According to PBE, a neutral Mn vacancy in MnPtSb (F-43m) (24-atom cell) has a mean density of states in a window of roughly ±0.4 eV centred on E_F of 0.417 states/eV per atom, a DOS spin polarization near E_F of 27.30 %, a net spin magnetisation per cell of 26.56 μ_B and a max. atomic spin moment m_s of 3.805 μ_B.
At the LDA level, a substitutional Zr impurity at the Ti site (site 2 of 2) in rhombohedral WTi₃C₄ (#166) (1 in 12) shows a mean density of states in a window of roughly ±0.4 eV centred on E_F of 0.288 states/eV per atom.
According to PBEsol, hexagonal ThAl₃ (#194) has a mean density of states in a window of roughly ±0.4 eV centred on E_F of 0.505 states/eV per atom.
According to PBEsol, rhombohedral RhPt (#166) has a mean density of states in a window of roughly ±0.4 eV centred on E_F of 1.538 states/eV per atom.
According to rev-vdW-DF2, Hf2Ta3C5 (R-3m) has a mean density of states in a window of roughly ±0.4 eV centred on E_F of 0.264 states/eV per atom.
At the LDA level, fcc Ir (#225) shows a mean density of states in a window of roughly ±0.4 eV centred on E_F of 0.913 states/eV per atom.
At the PBE level, cubic Li₂CdPb (#225) (remark: doubtful) shows a mean density of states in a window of roughly ±0.4 eV centred on E_F of 0.301 states/eV per atom.
According to PBEsol, Ga substituting for Ge (site 5 of 7) in Ge7C (P3m1) (3.57% Ga) has a mean density of states in a window of roughly ±0.4 eV centred on E_F of 0.149 states/eV per atom.
At the PBEsol level, orthorhombic HfZrN₂ (#51) shows a mean density of states in a window of roughly ±0.4 eV centred on E_F of 0.247 states/eV per atom.
At the optB86b-vdW level, trigonal TaSiC₂ (#156) shows a mean density of states in a window of roughly ±0.4 eV centred on E_F of 0.293 states/eV per atom.
According to PBEsol, a substitutional As impurity at the Si site (site 2 of 5) in monoclinic Ti₈Si₇Ge (#12) (1 in 14) has a mean density of states in a window of roughly ±0.4 eV centred on E_F of 0.593 states/eV per atom.
At the PBE+D3(BJ) level, monoclinic Re₂WMoTe₈ (#6) shows a mean density of states in a window of roughly ±0.4 eV centred on E_F of 0.406 states/eV per atom.
At the AM05 level, Ti2CN (P4/mmm) shows a mean density of states in a window of roughly ±0.4 eV centred on E_F of 0.307 states/eV per atom and an energy of mixing ΔE_mix (reference states: TiN and TiC, both in space group Fm3̄m) of -35.23 meV/atom.
According to r2SCAN, substitutional Fe in cubic Ru (#225) (1 in 27) has a mean density of states in a window of roughly ±0.4 eV centred on E_F of 0.989 states/eV per atom, a DOS spin polarization near E_F of -1.76 %, a net spin magnetisation per cell of 1.871 μ_B and a max. atomic spin moment m_s of 2.797 μ_B.
According to SCAN, a neutral N interstitial in L12 AuCu3 (Pm-3m) (32-atom cell) has a mean density of states in a window of roughly ±0.4 eV centred on E_F of 0.316 states/eV per atom.
According to PBEsol, B27 TiSi has a mean density of states in a window of roughly ±0.4 eV centred on E_F of 0.420 states/eV per atom.
According to r2SCAN, neutral antisite Ta on the vanadium sublattice in rhombohedral Ta₂VB₆ (#166) (36-atom cell) has a mean density of states in a window of roughly ±0.4 eV centred on E_F of 0.356 states/eV per atom.
At the PBEsol level, orthorhombic NbTaAl₆ (#65) shows a mean density of states in a window of roughly ±0.4 eV centred on E_F of 0.179 states/eV per atom.
At the LDA level, Cd substituting for Au in YAuSn (P63mc) (16.7% Cd) shows a mean density of states in a window of roughly ±0.4 eV centred on E_F of 0.324 states/eV per atom.
At the LDA level, GeSb2Te4 (R-3m) shows a mean density of states in a window of roughly ±0.4 eV centred on E_F of 0.443 states/eV per atom.
At the PBEsol level, hexagonal LuAl₃ (#194) shows a mean density of states in a window of roughly ±0.4 eV centred on E_F of 0.375 states/eV per atom.
According to r2SCAN, L10 PdAu (remark: doubtful) has a mean density of states in a window of roughly ±0.4 eV centred on E_F of 0.648 states/eV per atom.
At the PBEsol level, orthorhombic MgCu₂O₃ (#59) shows a mean density of states in a window of roughly ±0.4 eV centred on E_F of 0.354 states/eV per atom.
According to PBEsol, a substitutional Sr impurity at the Ca site in tetragonal CaSnPb₂ (#123) (25% Sr) has a mean density of states in a window of roughly ±0.4 eV centred on E_F of 0.408 states/eV per atom.
According to PBEsol, a substitutional Zn impurity at the Sn site in hexagonal Cu₃Sn (#194) (1 in 6) has a mean density of states in a window of roughly ±0.4 eV centred on E_F of 0.286 states/eV per atom.
At the r2SCAN+D3(BJ) level, a substitutional Sn impurity at the Bi site in tetragonal InBi (#129) (25% Sn) (remark: doubtful: it relaxed to a cell whose proportions differ from the given one's by over 8%) shows a mean density of states in a window of roughly ±0.4 eV centred on E_F of 0.456 states/eV per atom.
At the LDA level, monoclinic Mg₃Al₃Cd (#8) shows a mean density of states in a window of roughly ±0.4 eV centred on E_F of 0.374 states/eV per atom and an energy of mixing ΔE_mix (reference states: Mg₃Al₄ and Mg₃Cd₄, both in space group C2/m) of 11.73 meV/atom.
At the PBEsol level, hexagonal MgCePd (#189) shows a mean density of states in a window of roughly ±0.4 eV centred on E_F of 3.066 states/eV per atom, a DOS spin polarization near E_F of 48.27 % and a max. atomic spin moment m_s of 0.626 μ_B.
At the PBEsol level, a substitutional As impurity at the S site in tetragonal Cd₂SSe (#123) (12.5% As) (remark: doubtful) shows a mean density of states in a window of roughly ±0.4 eV centred on E_F of 0.232 states/eV per atom.
According to PBEsol, trigonal WMo₃N₄ (#156) has a mean density of states in a window of roughly ±0.4 eV centred on E_F of 0.384 states/eV per atom.
At the WC level, TaNbP2 (P-6m2) shows a mean density of states in a window of roughly ±0.4 eV centred on E_F of 0.233 states/eV per atom.
At the PBE level, monoclinic WReS₂Se₂ (#6) shows a mean density of states in a window of roughly ±0.4 eV centred on E_F of 0.392 states/eV per atom.